Simulation summary

When N_O–La_Zr in monoclinic zirconia (P21/c) (charge +1, spin 1/2, on the O site with 3 Zr at a mean 2.09 Å, about C1 symmetry, nucleus: Zr with 7 O at 2.04 to 2.31 Å, 3.15 Å from the atom with the most spin) is calculated with PBEsol on HSE06 geometries, the quadrupolar coupling constant of ⁹¹Zr is -36.6 MHz and the net unpaired spin inside the atomic Voronoi polyhedron is 0.014 electrons.
We ran TASK on S_Si + H near the Si3N4/Si(001) interface (3.3 Å deep in Si, measured from interface 1) (remark: one site in one model; shallow levels aren't counted; includes a wider rearrangement of the stack) and found that its most stable defect charge state with the Fermi energy at the top of the silicon valence band is 1 e and its stable charge q with the Fermi energy at the bottom of the Si conduction band is -1 e.
We ran rev-vdW-DF2 on the reaction Al(C2H5)2(Cp)* → Al(C2H5)2* + (Cp)* on Al/Cu-terminated η2-CuAl(001) (axes b < c < a) and found that its transition-state Al–C bond length for the bond being broken is 2.62 angstrom, its ν_imag of the transition state (magnitude, slab frozen) is 60 cm⁻¹, its transition-state net Bader charge of the adsorbate is -1.07 e and its ΔZPE‡ (forward) is -0.01 eV.
We ran r²SCAN+rVV10 on the etch step *Al + *OH + HCl(g) → *Al-Cl + H2O(g) (HCl turning OH into H2O) on AlN(0001) with 75% of the top-layer Al atoms terminated by OH and 25% by H2O (1.00 nm² surface cell) (remark: not checked against measurements; other bonds change too; the polar slab has an unscreened field; the surface is metastable, as it has a lower form) and found that its reaction energy ΔEr (free reactants → free products) is -0.28 eV and its energy of the adsorbed products relative to the separated reactants is -0.55 eV.
We ran r²SCAN+rVV10 on the reaction O-H* + SiHMe(OEt)2 → O-SiHMe(OEt)* + EtOH (first ligand exchange) on α-cristobalite SiO2(101) with 4.9 single silanols per nm² (1.63 nm² cell) and found that its vibrational zero-point contribution to the energy barrier from the adsorbed state is -0.08 eV, its ΔZPE (separated reactants → transition state) is -0.06 eV, its ΔE_ZPE for reactant adsorption before reaction is 0.02 eV and its ΔZPVE from isolated reactants to isolated products is 0.00 eV.
We ran RPBE on Al in place of Ti at the coincidence-lattice heterointerface of C54 TiSi2(001) and Si-terminated 3C-SiC(111) (1 solute atom/0.59 nm², supercell matching 3:7 surface cells, rotation θ = 10.7°, ε(SiC) = 1.6%, 1%, with a < b < c) (remark: the same calculation in r2SCAN missed its lab check; an idealized interface, with no sites tried inside the SiC; includes a transfer of charge that parted faces wouldn't have) and found that its Rice-Wang embrittlement energy per solute atom, signed negative for embrittlers and positive for cohesion enhancers, solute ending up on the SiC fracture surface is -1.37 eV.
When an O atom (bonded to 1 In and 3 Zn; 3.75 Å from the defect) at interstitial H (charge +1; as a hydroxyl; nearest metals Zn at 2.5 Å, Zn at 2.6 Å, Zn at 2.6 Å, In at 2.6 Å and In at 2.8 Å) in amorphous In-Zn-O with In:Zn = 1:1 is calculated with HSE06 on r²SCAN geometries (remark: such values missed their lab check; a learned potential made the glass; the sign means little, as η is near 1), the ¹⁷O quadrupole coupling constant (C_Q) is 1.85 MHz.
When a C atom (in CH3; bonded to 3 H, and to 3 Co of the surface) of the adsorbed product of the step InMe3 → InMe2* + Me* on bare Co(0001) (coverage 1.19 per nm²) is calculated with RPBE ΔSCF on r²SCAN+rVV10 geometries (remark: not checked against measurements; the product may have lower forms), the ΔBE(C 1s) vs. C bonded to 3 H and In in InMe3(g) (adsorbate-free surface work function added) is -0.69 eV.
We ran DFT-PBEsol on substitutional Pt on the W site at the 1/2⟨111⟩ 71° mixed dislocation in tungsten (Im-3m) (b = 1/2⟨111⟩, ξ ∥ ⟨111⟩, (110) glide plane, defect repeated periodically every 8.2 Å along the line) and found that its Pt nearest-neighbour distance in bulk is 2.76 angstrom and its Löwdin atomic charge on Pt (bulk) is 0.41 e.
We ran binary-encounter-Bethe (BEB) theory on G0W0 levels//ωB97X-D3(BJ) on gaseous GaMe2(NEt2) (name: (diethylamido)dimethylgallium) (remark: not checked against measurements) and found that its total ionization cross section at an incident electron energy of 10 eV is 0.367 Å², its total ionization cross section at an incident electron energy of 12 eV is 1.12 Å², its total ionization cross section at an incident electron energy of 15 eV is 3.49 Å², its total ionization cross section at an incident electron energy of 20 eV is 8.99 Å², its total ionization cross section at an incident electron energy of 30 eV is 16.8 Å² and its total ionization cross section at an incident electron energy of 50 eV is 23.0 Å².
We ran r²SCAN+rVV10 on a free-standing (100) slab of polar orthorhombic (Pca21) Hf0.5Zr0.5O2 with 3 cation layers (c-axis polarization, alternating hafnium and zirconium planes, uncovered surfaces) (remark: not checked against measurements; it may have no barrier to the lower form; only metastable) and found that its cation layer 1 effective coordination number (layers numbered from the +P face) is 4.9, its cation layer 2 effective coordination number (layers numbered from the +P face) is 6.4 and its cation layer 3 effective coordination number (layers numbered from the +P face) is 4.8.
We ran DFT-HSE06 on V_Ge near the fully strained Si0.5Ge0.5/Si(001) heterointerface (z = 3.5 Å into Si0.5Ge0.5, with z = 0 at interface 1) (remark: one site in one model; a nearby site is lower; a lower state of another sort isn't counted; this method missed its lab check) and found that its thermodynamic charge transition level ε(0/-1) referenced to the Si0.5Ge0.5 valence band maximum is 0.31 eV.
When a Zn atom (bonded to 4 O; 3.32 Å from the defect) at interstitial H (charge -1; as H on metal; nearest metals In at 1.9 Å, In at 2.0 Å, Zn at 2.8 Å, In at 2.9 Å and Zn at 3.1 Å) in amorphous In-Zn-O with In:Zn = 1:2 is calculated with HSE06 on r²SCAN geometries (remark: such values missed their lab check; a learned potential made the glass; usually not the lowest form at this charge), the ⁶⁷Zn quadrupolar coupling constant C_Q is -21.2 MHz.
When one Kr atom in a-MgAl2O4 (at one cell's bottleneck, in a ring of 4 Al, 1 Mg and 5 O atoms, centred 1.98 Å from the nearest atom of the undisturbed glass, closest contact Kr to O 2.49 Å) is calculated with transition-state theory on r²SCAN+rVV10 (remark: not checked against measurements; a learned potential made the glass; bonds of the glass change; a lower path may be missing; uncertain by an order of magnitude or more; a real film may be far more permeable), the log₁₀ gas permeability in mol·m/(m²·s·Pa), that cell, dilute limit, 25 °C is -134.1, the log₁₀ gas permeability in mol·m/(m²·s·Pa), that cell, dilute limit, 200 °C is -89.8 and the log₁₀ gas permeability in mol·m/(m²·s·Pa), that cell, dilute limit, 400 °C is -67.4.
When HF attack on the Si–H bond of SiF3-H in aqueous solution, with H3O⁺ present (microsolvated by 3 additional H2O, c(preassociated etchant) = 1 mol/L, associative path) is calculated with LC-ωPBE-D3(BJ)/SMD//B3LYP-D4 (remark: this method missed its lab check), the ΔG of the reactant complex vs. separated reactants (25 °C) is 31.9 kJ mol⁻¹, the Gibbs energy of the first transition state relative to the separated reactants (Si-F forms, Si-O forms and H transfer, 25 °C) is 64.9 kJ/mol, the relative Gibbs energy of the intermediate adduct (25 °C, separated reactants taken as zero) is 56.4 kJ mol⁻¹, the free energy of the Si–H cleavage/H-transfer transition state TS2 at 25 °C relative to the reactants at infinite separation is 76.5 kJ mol⁻¹ and the Gibbs free energy of the product complex relative to the separated reactants at 25 °C is -48.6 kJ mol⁻¹.
We ran transition-state theory on r²SCAN+rVV10 on the reaction B-O + H2 → B-H + H-O of one molecule with one B-O bond in borosilicate glass with four B to 15 Si (modelled as Si30B8O72) (at one 1.37 Å bond picked for a low transition state, with the attacked B bonded to 3 O, and the leaving O to 1 B and 1 Si at an angle of 124° to the bond) (remark: not checked against measurements; the glass is a bond-switching model; no tunnelling or back reaction) and found that its log10 of the pre-exponential factor in s⁻¹ at 25 °C, including the zero-point contribution is 10.9, its log10 of the first-order rate constant in s⁻¹ at 400 °C for a molecule adjacent to the bond is -3.0, its decadic logarithm of the rate in s⁻¹, normalised per bond, with the dissolved molecules in equilibrium with 1 bar of gas at 400 °C is -7.5, its log10 of the pre-exponential factor in s⁻¹ at 400 °C, including the zero-point contribution is 10.9, its log10 of the first-order rate constant in s⁻¹ at 900 °C for a molecule adjacent to the bond is 2.8 and its decadic logarithm of the rate in s⁻¹, normalised per bond, with the dissolved molecules in equilibrium with 1 bar of gas at 900 °C is -1.5.
We ran DFT-r2SCAN on S migration by the interstitial mechanism in IrO2 (P42/mnm) (at rest S takes a site of O and pushes that atom out, at the highest saddle for diffusion along [001], S next to 3 O and 2 Ir) and found that its lower local-mode energy ħω_⊥ of sulfur transverse to the path (frozen host) is 34 meV and its energy ħω of the higher of the two S modes transverse to the diffusion path (frozen lattice) is 41 meV.
We ran PBEsol ΔSCF on r²SCAN+rVV10 geometries on a Hf atom (bonded to 4 Cl, and to 2 Pt of the surface) of intact adsorbed HfCl4 on clean Pt(111) (adsorbed at a surface density of 0.94 × 10¹⁴ per cm²) (remark: its lab check passed, but had no case like this; its calibration, in a metal, may not carry over; less sure for a transition metal in a compound) and found that its Hf 4f7/2 binding energy (referenced to the Fermi level, calibrated to one measured line) is 15.54 eV.
When the reaction Ir(CH2CHCH2)(CO)3* → Ir(CH2CHCH2)(CO)2* + CO* on Ir(211) precovered with 7.7 NH per nm² (1.82 nm² cell) is calculated with harmonic transition-state theory on RPBE//rev-vdW-DF2 (remark: an adsorbed state may be short-lived; it may split as it lands; may be too fast, as any rise to the separated fragments isn't counted), the 200 °C forward rate constant, log10(k/s⁻¹) is 12.5, the 300 °C forward rate constant, log10(k/s⁻¹) is 12.6 and the 400 °C forward rate constant, log10(k/s⁻¹) is 12.6.
We ran HSE06 on r²SCAN geometries on a Ga atom (bonded to 4 O; 3.05 Å from the defect) at an O vacancy holding one H (charge -1; as H on metal; the missing O was bonded to 2 Ga and 1 Zn; nearest metals Ga at 1.5 Å, Ga at 1.7 Å, Zn at 2.3 Å, Ga at 3.2 Å and Ga at 3.3 Å) in amorphous mixed oxide of indium, gallium and zinc in the atomic proportions 1:3:2 (remark: such values missed their lab check; a learned potential made the glass; metals trap two of the electrons, and in HSE06 such forms are almost never as stable as charge +1) and found that its ⁷¹Ga quadrupolar coupling constant C_Q is -20.8 MHz.
When thermal ALD of Rh on Rh(211) from [RhCl(CO)2]2, then B2H6 (doses: 10 Pa for 2 s then 100 Pa for 10 s, with 5 s purges) is calculated with a mean-field microkinetic model on r²SCAN+rVV10//rev-vdW-DF2 (worse than guessing on published processes) (remark: this model missed its lab check; every site acts as a step edge in the model; the model has no sink for the precursor's carbon, so any that stays limits growth; saturation is unsure, as dense layers rebuild the surface; the slab's lower magnetic state isn't used; unlimited, CVD-like growth from an endless supply of gas), the net growth per cycle (GPC) of Rh at 400 °C is 440 atoms/nm².
When a Zn atom (bonded to 4 O; 2.62 Å from the defect) at an O vacancy holding one H (charge +1; as H on metal; the missing O was bonded to 1 Ga and 3 Zn; nearest metals Ga at 1.8 Å, Zn at 2.1 Å, Zn at 2.6 Å, Zn at 2.8 Å and Ga at 3.2 Å) in amorphous Ga-Zn-O with Ga:Zn = 1:5 is calculated with LAK on r²SCAN geometries (remark: such values missed their lab check; a learned potential made the glass), the ⁶⁷Zn quadrupolar coupling constant C_Q is 34.4 MHz.
When Zn_Al–Y_Al in α-alumina (R-3c) (charge 0, spin 1/2, about C1 symmetry, nucleus: Al with 6 O at 1.84 to 1.98 Å, 1.87 Å from the atom with the most spin) is calculated with PBEsol on HSE06 geometries, the quadrupole coupling constant CQ(²⁷Al) is -2.52 MHz and the net unpaired spin inside the atomic Voronoi polyhedron is -0.004 electrons.
When thermal ALD of CoSi2 on Co/Si-terminated CoSi2(110) using Co(CH2CHCH2)(CO)3, SiHCl3 and H2 in sequence (doses: 10 Pa for 2 s then 100 Pa for 10 s then 100 Pa for 10 s, with 5 s purges) is calculated with a mean-field microkinetic model on optB88-vdW//rev-vdW-DF2 (worse than guessing on published processes) (remark: this model missed its lab check; the model has no sink for the precursor's carbon, so any that stays limits growth; some by-products' volatility is assumed; no growth of CoSi2; that may be false, as this functional puts deposition too far uphill; not yet steady), the net growth per cycle (GPC) of Co at 100 °C is 0.027 atoms/nm² and the net growth per cycle (GPC) of Si at 100 °C is 0.013 atoms/nm².